Computed values

Formula  Space group  Case  Method  Result
Zr2PdSi2  Immm  +1% [010] uniaxial strain  DFT (PBEsol)  N(E) within ~0.2 eV of E_F 0.624 states/eV per atom; energy difference ΔE with respect to the unstrained lattice 1.036 meV atom⁻¹; applied uniaxial stress (σ > 0 for tension) 2.073 GPa
HfPt2S2Se4  P3m1  under 1.5 GPa  HSE12s  theoretical lowest direct bandgap 1.415 eV